Calculated properties

crystal; case; theory; remark; result
underdense amorphous InGaZnO4 of density 5.24 g/cm³; "Zn atom (neighbours O at 1.86, 1.91, 2.02 and 2.24 Å; nearest metal Zn at 2.73 Å; 2.26 Å from the defect) at an O vacancy (charge +1; the missing O was bonded to 2 In and 2 Zn; nearest metals In at 1.8 Å, In at 2.1 Å, Zn at 2.2 Å, Zn at 2.3 Å and Ga at 3.4 Å)"; HSE06 on r2SCAN geometries; "a learned potential made the glass; this form is never the stable one in HSE06"; "s contribution to the local spin moment in the PAW sphere -0.001 electrons; np↑ − np↓ within the atomic PAW sphere 0.002 electrons; d-orbital spin population in the atom's PAW sphere 0.009 electrons"
amorphous SiO2 surface with a Si-CH3 density of 4.1 nm⁻²; (dimethylamino)trimethylsilane adsorbed, lateral cell area 1.45 nm², under 10 Pa of gas; transition-state theory on HSE06-D3(BJ)//r2SCAN+rVV10; "not checked against measurements; one patch of a glass that a learned potential made; the slab may have a lower form"; lg θeq for molecular adsorption at 250 °C, with no reactions considered -7.0
bare (110) face of molybdenum; "reaction MoOCl4 → MoOCl4* (between the inhibitors) at a full inhibitor layer of butanethiol (bound by BuSH → C4H9S* + ½ H2; 5.9 per nm²), lateral cell area 1.54 nm², under 10 Pa of gas"; transition-state theory on r2SCAN+rVV10; "not checked against measurements; each molecule is taken to wait as the bound ion; from a constrained structure, not a true saddle; the adsorbed precursor is ionized, so this holds only at about one per cell; the inhibitors move aside, over an unknown barrier; the top may be a constrained point on the way into the layer; with estimated vibrations"; "log10 of the attempt frequency for reaction from the adsorbed state in s⁻¹ at 400 °C 12.2; log10(k/s⁻¹) from the adsorbed state at 400 °C -5.1"
the (102) twin boundary in monoclinic HfO2; -; r2SCAN meta-GGA; not checked against measurements; "grain boundary energy 1.010 J m⁻²; boundary excess volume Vxs per unit area 0.29 Å"
NH2/NH-terminated β-Si3N4(0001) with 6.0 NH2 nm⁻² and 6.0 NH nm⁻²; Si atom (bonded to 4 F, and to N of the surface) of intact adsorbed SiF4, coverage = 0.67/nm2; r2SCAN ΔSCF on r2SCAN+rVV10 geometries; its lab check passed, but had no case like this; "BE(Si 2p3/2) relative to E_vac of the surface prior to adsorption (single-line experimental calibration) 107.74 eV; ΔEB(Si 2p3/2) relative to the substrate line 3.07 eV; Si 2p3/2 BE shift from the substrate line (initial-state part only) 1.76 eV; relaxation contribution to the Si 2p3/2 chemical shift with respect to the substrate peak 1.31 eV"
Si; (O_i–V_Si) defect complex, charge -1, spin 1/2, about C2v symmetry, nucleus: Si with 4 Si at 2.36 to 2.38 Å, 2.38 Å from the atom with the most spin, mean of 2 alike; DD-PBE0 on HSE06 geometries; "rough, as it's sensitive to the k-mesh; the isotropic part lacks core polarization"; "Fermi-contact hyperfine coupling a for silicon-29 -22.8 MHz; ²⁹Si anisotropic HFCC A_aniso (A∥ = A_iso + 2A_aniso) -4.24 MHz"